compound	symmetry	case	functional	remark	result
OsSi	R3	neutral Si-on-Os antisite (13-fold site), under +1% of biaxial strain in the (111) plane, 32-atom cell, Si-rich	DFT (PBE)	doubtful: it includes the strain energy of another functional's geometry	formation energy 1.7 eV
rhombohedral MoIr	#166	neutral H_i, 32-atom cell, Ir-rich	PBE+rVV10L	doubtful: it includes the strain energy of another functional's geometry	formation energy 0.5 eV
Nb2O5	Pmmn	(010) surface, 6.5 Å film	r2SCAN meta-GGA	-	mean distance to the nearest neighbour 1.866 Å; distance between the film's outermost nuclei 4.598 Å; shortest distance between two atoms 1.810 Å
trigonal SrInAl2Sb	#156	-	PBE+D3	doubtful: it includes the strain energy of another functional's geometry	formation energy -0.2 eV per atom